Simulation summary

formula, symmetry, case, theory, remark, result, experimental value
Au4PtY5(110) surface, "P4/mmm, tetragonal", 10.0 Å thick layer, HSE06 hybrid DFT, -, WF 3.3 eV, -
Au2Ag, I4/mmm, "(001) surface, 6.1 Å film", r2SCAN meta-GGA, doubtful, WF 4.9 eV, -
AgAuPdLa(11-20) surface, "R3m, rhombohedral", 4.6 Å thick layer, r2SCAN meta-GGA, doubtful, WF 4.1 eV, -
bismuth oxyselenide(100) surface, "C2/c, monoclinic", 16.5 Å thick layer, GGA-PBEsol, -, CBM depth below vacuum 3.2 eV, -
Sc5Sb3S, "P6_3/mcm, hexagonal", -, GGA-PBEsol, -, formation enthalpy -1.2 eV/atom, -
ZrTaC2, P4/nmm, "(101) surface, 9.1 Å film", r2SCAN meta-GGA, -, WF 3.9 eV, -
Sn2Cu2Pd, "P-6m2, hexagonal", "platinum at the palladium position (PtPd), 1/6 substitution", GGA-PBEsol, -, density of states within about 0.4 eV of the Fermi energy 0.311 states/eV per atom, -
NdRbS2, "R-3m, rhombohedral", -, EV93, -, magnetization M 0.7 μB/atom, -
ordered Mg0.5Zn0.5O, "Pmma, orthorhombic", -, vdW-DF2, doubtful: it includes the strain energy of another functional's geometry, formation enthalpy -2.3 eV/atom, -
CrTi2Zr2N5, "R3m, rhombohedral", "neutral nitrogen vacancy (VN) (next to 6 Ti), 40-site supercell, all Δμ = 0 relative to the elemental phases", r2SCAN meta-GGA, -, E_f 3.2 eV, -
α-sodium trioxovanadate(V), "C2/c, monoclinic", -, GGA-PBEsol, -, formation enthalpy -2.3 eV/atom, "formation enthalpy = -1147 kJ/mol (monoclinic, 298 K)"
ZnCaMg2O4, "Pmm2, orthorhombic", -, PET-OMAD-S+D3(BJ) (machine-learned potential), -, cell volume per atom 10 Å3/atom, -
NiRu(11-20) surface, "P3m1, trigonal", 3.9 Å thick layer, HSE06 hybrid DFT, -, density of states within about 0.2 eV of the Fermi energy 0.335 states/eV per atom; spin polarisation near the Fermi level -0.04 %; largest local spin magnetic moment μ_spin 1.625 μB, -
Ca3Sn, P63/mmc, "neutral Ca-on-Sn antisite, 24-atom cell", r2SCAN meta-GGA, -, "avg. 1NN radial relaxation around the defect (+ outward, − inward) 0.104 Å; greatest distance moved by any host atom 0.136 Å", -
SnIn2TeO8(010) surface, "Cmmm, orthorhombic", 7.0 Å thick layer, DFT-LDA, -, ionization energy 7.8 eV, -
ZrCu2S3, "P2_1/m, monoclinic", "2D slab, 2-layer stack", HISS, "doubtful: the cells may differ in a second way, such as a distortion that only some of them made, so their differences needn't come from the stated change", ionization energy 6.1 eV, -
MnMgF4(001) surface, "C2/c, monoclinic", 7.3 Å thick layer, HSE06 hybrid DFT, -, mean NN distance 1.992 Å; film thickness (nucleus to nucleus) 7.031 Å; minimum atomic pair distance r_min 1.934 Å, -
CrZnLa2O6(11-20) surface, "R-3, rhombohedral", 5.5 Å thick layer, r2SCAN meta-GGA, doubtful: the reference from which the result counts may be unsound, surface formation energy 0.9 J m-2, -
Rh2Cr2C(10-11) surface, "R-3m, rhombohedral", 4.7 Å thick layer, r2SCAN meta-GGA, doubtful, surface formation energy 2.1 J m-2, -
Rh3Ca2As, "R-3m, rhombohedral", "silver at the rhodium position (AgRh), 1/12 substitution", r2SCAN+SOC, -, density of states within about 0.4 eV of the Fermi energy 0.470 states/eV per atom, -
InSiTe3, "P-31m, trigonal", "strontium at the indium position (SrIn), 25% Sr substitution", HSE06+D3(BJ), -, computed largest gap near EF 0.870 eV; computed HOMO-LUMO gap 0.000 eV, -
Zn3Ni2Pd2(100) surface, "R-3m, rhombohedral", 10.0 Å thick layer, HSE06 hybrid DFT, -, computed electronic band gap 0.0 eV, -
Mg12Ag2AlGa, Cmmm, -, r2SCAN meta-GGA, doubtful: it includes the strain energy of another functional's geometry, formation enthalpy 0.0 eV/atom, -
Zr4BTe4(010) surface, "C2/m, monoclinic", 7.5 Å thick layer, HSEsol, doubtful: it includes the strain energy of another functional's geometry, surface formation energy 1.3 J m-2, -
barium gallate, "P6_322, hexagonal", -, GGA-PBEsol, -, "average high-frequency dielectric constant 3.499; n_avg (long-wavelength limit, mean over directions) 1.871; optical birefringence (extraordinary minus ordinary) -0.017", -
PtB, -, "(100) film, about 8 Å thick, with Pd for the outermost Pt", r2SCAN meta-GGA, -, WF 4.6 eV, -
Ba2SbSnP, P21/m, "(100) surface, 7.4 Å film", HSE06 hybrid DFT, -, computed direct band gap 0.987 eV, -
lanthanum cuprate, "Cmce, orthorhombic", "chlorine at the oxygen position (ClO) (6-fold site), 1/16 substitution", vdW-DF2, doubtful: it includes the strain energy of another functional's geometry, energy of substitution 2.3 eV, -
Sn5Ge3Si6, "P1, triclinic", "neutral silicon vacancy (VSi) (next to 1 Ge and 3 Si), 28 atoms per supercell", r2SCAN meta-GGA, -, "avg. 1NN radial relaxation around the defect (+ outward, − inward) -0.599 Å; greatest distance moved by any host atom 2.268 Å", -
SnVMo2S8, "P3m1, trigonal", "indium at the molybdenum position (In_{Mo}) (site 1 of 2), 1/6 substitution", SOGGA, doubtful, total magnetic moment per cell 2.208 μB, -
TiRuAl5, P4/mmm, "Nb substituting for Ti, 1 in 4", r2SCAN+SOC, -, energy of substitution 0.3 eV, -
ZrPtIn, F-43m, "(110) surface, 9.0 Å film", r2SCAN meta-GGA, -, surface formation energy 1.5 J m-2, -